With r²SCAN+rVV10, we obtain for K on Hf's site in 1T-HfS2 in P-3m1 a Bader charge on K for defect charge state q = +1 of 0.80 e, a Bader charge on K for defect charge state q = -1 of 0.80 e and a Bader charge on K for defect charge state q = -3 of 0.71 e.